First-principles data

compound  symmetry  system  method  result
CdSiP2  P-4m2  -  r²SCAN  median of the energy distribution of optical transitions 4.573 eV
Au2CdGeS4  Pmn21  on the lattice of Ag2CdGeS4  PBEsol  median of the energy distribution of optical transitions 4.298 eV
calcium molybdate  P4/nbm, tetragonal  -  MS-PBEl  median of the energy distribution of optical transitions 7.529 eV
MgPb3S2SeTe  I4mm, tetragonal  -  MS1  median of the energy distribution of optical transitions 2.998 eV
stannous oxide  Pca2_1, orthorhombic  -  HSE06+BSE  median of the energy distribution of optical transitions 3.909 eV
Ruddlesden-Popper Ba2ZrO4  -  [001] axis strained by +3%, remaining dimensions unchanged  PBEsol  median of the energy distribution of optical transitions 7.849 eV; strain-induced change in total energy 7.966 meV per atom; applied uniaxial stress (σ > 0 for tension) 5.149 GPa
MgCd2HgS4  I-42m, tetragonal  -  PBEsol  median of the energy distribution of optical transitions 5.403 eV
SnSeO5  C2/c, monoclinic  pressurized to 1.5 GPa  r²SCAN  median of the energy distribution of optical transitions 9.486 eV
Cs2NaRhF6  Fm-3m  -  PBEsol  median of the energy distribution of optical transitions 11.98 eV
CaZnCdTeO6  R3, rhombohedral  -  SCAN  median of the energy distribution of optical transitions 9.443 eV
LaHfSbO6  P312, trigonal  (11-20) biaxial strain, ε = -0.5%  r²SCAN  median of the energy distribution of optical transitions 9.471 eV; strain-induced change in total energy 0.552 meV per atom; average in-plane normal stress (+ tensile, − compressive) -1.020 GPa
magnesium telluride  Fm-3m, cubic  -  PBEsol  median of the energy distribution of optical transitions 4.201 eV